First-principles data

At the r²SCAN level, AgFe2SbTe4 in Fmm2 (remark: not the ground state) shows a near-Fermi-level density of states (DOS, window half-width ≈ 0.4 eV) of 0.566 states/eV per atom, a spin polarisation of the electronic states near the Fermi level of -39.99 % and a maximum atom-resolved spin moment of 3.304 Bohr magnetons.